Calculated properties

Calculations on trigonal MoGaGe in P3₂12, no. 153 (slab: large) with r2SCAN yield a C adsorption energy (r2SCAN) of 2.23 eV. With r2SCAN, we obtain for triclinic Hf₄Zr₁₆O₃₇S in P1, no. 1 a magnetization M of 0.00 μ_B/atom. With r2SCAN, we obtain for tetragonal Sr₁₅LaCr₁₅PaO₆₄ in P4̄, no. 81 a density ρ of 4.31 g/cm^3, an E_compound − E_competing phases of 49 meV/atom and an atomisation energy per atom of 5.40 eV atom⁻¹. Calculations on monoclinic LiCdInS₃ in C2/m, no. 12 with HSE06+D3 yield an enthalpy of formation of -0.91 eV atom⁻¹. With HSE06, we obtain for tetragonal LiUO₂(AsO₄)·4H₂O in P4/n, no. 85 a calculated E_gap of 5.02 eV. Calculations on the (100) face of tetragonal AgInGeS₄ in I4̄, no. 82 with r2SCAN yield a γ_surf of 0.63 J m⁻². With r2SCAN, we obtain for Al2PI2Cl in I-42d a density ρ of 3.32 g/cm^3 and an atomisation energy per atom of 3.33 eV atom⁻¹. Calculations on the (0001) face of rhombohedral Sc₃N₂H₃ in R3̄m, no. 166 with r2SCAN yield a γ_surf of 0.74 J m⁻². With r2SCAN, we obtain for the (110) face of orthorhombic UNiSi₂ in Cmcm, no. 63 a work function φ of 3.03 eV. With r²SCAN+rVV10, we obtain for the (011) face of monoclinic InSbS₄ in P2/m, no. 10 a γ_surf of 0.35 J m⁻². Calculations on the (010) surface of PdPtInPb in Cmcm with PBEsol yield a work function φ of 3.92 eV. Calculations on ScNi in Pm-3m with r2SCAN yield a modulus of elasticity in shear of 49 GPa and a modulus of elasticity in tension of 129 GPa. Calculations on hexagonal Ta₃SiC₂ in P6₃/mmc, no. 194 with r2SCAN yield a volume of 12.8 Å³/atom. Calculations on H2Si2O3 in C2 with r²SCAN+D4 yield a magnetization M of 0.00 μ_B/atom. With r2SCAN, we obtain for Nb₂CP MAX phase a calculated E_gap of 0.00 eV. Calculations on monoclinic NaCdAlP₂ in P2/m, no. 10 with r2SCAN yield a modulus of elasticity in shear of 29 GPa and a modulus of elasticity in tension of 72 GPa. With r²SCAN+rVV10, we obtain for orthorhombic K₂CuAlAs₂ in Ibam, no. 72 a volume of 23.1 Å³/atom. Calculations on monoclinic MgZn₂BeTe₄ in Pc, no. 7 with HSE06 yield a calculated smallest valence-to-conduction band separation at the same k-point of 2.79 eV and a calculated band gap in the presence of spin-orbit coupling of 2.51 eV. Calculations on LiCrSiO4 in Cmcm with r²SCAN+U yield a volume of 9.4 Å³/atom. Calculations on monoclinic HgZn₃P₈ in Pc, no. 7 with r2SCAN yield a volume of 20.4 Å³/atom. Calculations on angelellite (Fe₄O₃(AsO₄)₂) in P1̄, no. 2 with r²SCAN+U yield a magnetization M of 0.00 μ_B/atom. Calculations on trigonal HfSn₂S₆ in P3̄1m, no. 162 with r²SCAN+rVV10 yield an enthalpy of formation of -0.88 eV atom⁻¹. With r2SCAN, we obtain for Ta2Fe3GaAs in R3m a modulus of elasticity in shear of 117 GPa and a modulus of elasticity in tension of 298 GPa. Calculations on rhombohedral Ag₃₁Cu(SO₄)₈Te₈ in R3, no. 146 with r2SCAN yield a volume of 16.6 Å³/atom.